First-principles data

Task: estimate the r2SCAN+rVV10 result for P4/nmm LaOF(100) on Fm-3m HfO2(110).
Answer: separation work 1.43 J/m2, minimum interfacial distance 2.10 Å and interfacial dipole -1.58 eV

Task: estimate the r2SCAN+rVV10 result for ScNbO4(11-1)/SrNb2O6(011).
Answer: separation work 0.882 J/m2, minimum interfacial distance 2.03 Å and interfacial dipole 1.55 eV

Task: estimate the r2SCAN+rVV10 result for Ag2SO4(111)/orthorhombic BaTiO3(100), coincidence cell 2.
Answer: separation work 1.10 J/m2, minimum interfacial distance 2.11 Å and interfacial dipole -0.00753 eV

Task: estimate the r2SCAN+rVV10 result for I41/amd Sn(110) on Fm-3m NbN(100).
Answer: separation work 1.19 J/m2, minimum interfacial distance 2.94 Å and contact potential difference V_CPD 1.44 eV